Simulation summary

Compound, Symmetry, Functional, ε1 at 633 nm, "Optical dielectric constant (imaginary part, 633 nm)"
RuRh3Al4, Pmmm, DFT-r2SCAN, 1.6, 16